Computed values

4H-silicon carbide, vacancy–magnesium complex (v_Si–Mg_Si), on a hexagonal Si lattice site and a quasi-cubic Si lattice site, respectively, total spin moment 2 μB in the -2 charge state and 3 μB in the -3 charge state | DFT-r2SCAN (remark: the same atoms are lower as another defect; the spin is unsure; may be a broken-symmetry spin state; the pair isn't bound at some charges; such values missed their lab check) | FWHM at 0 K of the luminescence from electron capture by a centre of charge -2: 0.32 eV | emission linewidth at 0 K for hole capture by the -3 charge state: 0.31 eV